{"compound": "molybdenum", "space_group": "Im-3m", "system": "ordered alloy with silicon at a site fraction x = 1/16 on the molybdenum sublattice, neutral Mo15Si cell of symmetry Pm-3m, in tension along [100], other stresses relaxed", "method": "r2SCAN meta-GGA", "tensile stress (true) at 15% extension [GPa]": 25.6}
{"compound": "AlP", "space_group": "F-43m", "system": "in tension along [110], other stresses relaxed", "method": "GGA-PBEsol", "tensile stress (true) at 1% extension [GPa]": 1.21, "tensile stress (true) at 2.5% extension [GPa]": 2.92, "tensile stress (true) at 5% extension [GPa]": 5.55, "tensile stress (true) at 7.5% extension [GPa]": 7.89, "tensile stress (true) at 10% extension [GPa]": 9.94, "tensile stress (true) at 12.5% extension [GPa]": 11.7}
{"compound": "CoAl", "space_group": "Pm-3m", "system": "under a constant hydrostatic pressure of 4 GPa, in tension along [111], other stresses relaxed, stress and strain counted from the hydrostatic state", "method": "RPBE", "tensile stress (true) at 15% extension [GPa]": 26.3, "tensile stress (true) at 17.5% extension [GPa]": 27.4, "tensile stress (true) at 20% extension [GPa]": 28.1, "tensile stress (true) at 22.5% extension [GPa]": 28.5, "tensile stress (true) at 25% extension [GPa]": 28.6, "tensile stress (true) at 27.5% extension [GPa]": 28.6}
{"compound": "Pt", "space_group": "Fm-3m", "system": "in tension along [111], other stresses relaxed", "method": "GGA-PBEsol", "remark": "sensitive to the electronic smearing; past the first instability in r2SCAN", "tensile stress (true) at 20% extension [GPa]": 26.4, "tensile stress (true) at 22.5% extension [GPa]": 26.8, "tensile stress (true) at 25% extension [GPa]": 26.7, "tensile stress (true) at 27.5% extension [GPa]": 26.2, "tensile stress (true) at 30% extension [GPa]": 25.5}
{"compound": "Ag3Sn", "space_group": "Pmmn", "system": "D0a structure, axes b < c < a, in tension along [100], other stresses relaxed", "method": "RPBE", "tensile stress (true) at 9.4% extension [GPa]": 2.12, "tensile stress (true) at 10% extension [GPa]": 2.11, "tensile stress (true) at 10.3% extension [GPa]": 2.09, "tensile stress (true) at 10.6% extension [GPa]": 2.04, "tensile stress (true) at 11.2% extension [GPa]": 1.86, "tensile stress (true) at 12.5% extension [GPa]": 1.44}
{"compound": "TiSi2", "space_group": "P6222", "system": "C40 structure, in tension along [10-10], other stresses relaxed", "method": "GGA-PBEsol", "tensile stress (true) at 1% extension [GPa]": 3.13, "tensile stress (true) at 2.5% extension [GPa]": 7.36, "tensile stress (true) at 5% extension [GPa]": 13.3, "tensile stress (true) at 7.5% extension [GPa]": 17.9, "tensile stress (true) at 10% extension [GPa]": 21.3, "tensile stress (true) at 12.5% extension [GPa]": 23.6}
{"compound": "IrSi", "space_group": "Pnma", "system": "MnP-type structure, axes b < a < c, in tension along [100], other stresses relaxed", "method": "r2SCAN meta-GGA", "tensile stress (true) at 1% extension [GPa]": 3.84, "tensile stress (true) at 2.5% extension [GPa]": 9.18, "tensile stress (true) at 3.8% extension [GPa]": 13.1, "tensile stress (true) at 4.4% extension [GPa]": 15.0, "tensile stress (true) at 5% extension [GPa]": 16.7, "tensile stress (true) at 5.6% extension [GPa]": 18.1}
{"compound": "vanadium trialuminide", "space_group": "I4/mmm", "system": "D022 structure, in tension along [001], other stresses relaxed", "method": "r2SCAN meta-GGA", "remark": "run without spin, though a magnetic state lies lower at the highest stress", "tensile stress (true) at 1% extension [GPa]": 2.66, "tensile stress (true) at 2.5% extension [GPa]": 6.47, "tensile stress (true) at 5% extension [GPa]": 12.3, "tensile stress (true) at 7.5% extension [GPa]": 17.3, "tensile stress (true) at 10% extension [GPa]": 21.6, "tensile stress (true) at 12.5% extension [GPa]": 25.1}
{"compound": "niobium trialuminide", "space_group": "I4/mmm", "system": "D022 structure, in tension along [101], other stresses relaxed", "method": "r2SCAN meta-GGA", "tensile stress (true) at 15% extension [GPa]": 22.5, "tensile stress (true) at 17.5% extension [GPa]": 23.0, "tensile stress (true) at 20% extension [GPa]": 22.3}
{"compound": "germanium", "space_group": "Fd-3m", "system": "ordered alloy with phosphorus at a site fraction x = 1/16 on the germanium sublattice, neutral Ge15P cell of symmetry R3m, in tension along [111], other stresses relaxed", "method": "RPBE", "tensile stress (true) at 15% extension [GPa]": 9.24, "tensile stress (true) at 16.3% extension [GPa]": 9.29, "tensile stress (true) at 17.5% extension [GPa]": 9.25, "tensile stress (true) at 18.8% extension [GPa]": 8.99, "tensile stress (true) at 20% extension [GPa]": 8.50}
{"compound": "elemental tin", "space_group": "I4_1/amd", "system": "white-tin-type structure, in tension along [110], other stresses relaxed", "method": "GGA-PBEsol", "tensile stress (true) at 11.2% extension [GPa]": 4.01, "tensile stress (true) at 12.5% extension [GPa]": 3.78}
{"compound": "zirconium(IV) carbide", "space_group": "Fm-3m", "system": "in tension along [111], other stresses relaxed", "method": "GGA-PBEsol", "tensile stress (true) at 15% extension [GPa]": 51.3}
{"compound": "boron monoarsenide", "space_group": "F-43m", "system": "under a constant hydrostatic pressure of 8 GPa, in tension along [100], other stresses relaxed, stress and strain counted from the hydrostatic state", "method": "r2SCAN meta-GGA", "tensile stress (true) at 30% extension [GPa]": 62.5, "tensile stress (true) at 32.5% extension [GPa]": 62.9, "tensile stress (true) at 35% extension [GPa]": 61.9, "tensile stress (true) at 37.5% extension [GPa]": 60.0}
{"compound": "CuZn", "space_group": "Pm-3m", "system": "in tension along [100], other stresses relaxed", "method": "RPBE", "remark": "so low a stress is rough, and there may be a later peak", "tensile stress (true) at 3.8% extension [GPa]": 0.45, "tensile stress (true) at 5% extension [GPa]": 0.36, "tensile stress (true) at 7.5% extension [GPa]": 0.25}
{"compound": "trigermanium tetranitride", "space_group": "P6_3/m", "system": "β-Si3N4-type structure, in tension along [0001], other stresses relaxed", "method": "r2SCAN meta-GGA", "tensile stress (true) at 15% extension [GPa]": 35.9, "tensile stress (true) at 17.5% extension [GPa]": 37.7, "tensile stress (true) at 20% extension [GPa]": 38.4, "tensile stress (true) at 22.5% extension [GPa]": 38.5, "tensile stress (true) at 25% extension [GPa]": 37.7}
{"compound": "nickel monoaluminide", "space_group": "Pm-3m", "system": "in tension along [221], other stresses relaxed", "method": "r2SCAN meta-GGA", "remark": "past the first instability in r2SCAN", "tensile stress (true) at 25% extension [GPa]": 24.5}